First-principles data

Calculations on KTlBr2 (P4/mmm) with HSE (remark: doubtful: it includes the strain energy of another functional's geometry) yield an energy of mixing from KBr and TlBr in the Fm-3m structure of -4.462 meV/atom.